Compound & Symmetry & Method & Cell volume per atom [Å^3/atom] \\
\hline
Ta₂WAl & P4/mmm & r2SCAN meta-GGA & 16.8 \\